First-principles data

Task: estimate the rev-vdW-DF2 on r2SCAN+rVV10 geometries result for one Cu adatom on freestanding perfect 1H-WSe<sub>2</sub> monolayer with the in-plane lattice expanded by 6% biaxially (remark: the same calculation in r2SCAN+rVV10 missed its lab check).
Answer: E<sub>b</sub> at the lowest-energy site, relative to the free atom (positive = bound) 1.36 eV and transition-state energy for penetration relative to the free atom -0.62 eV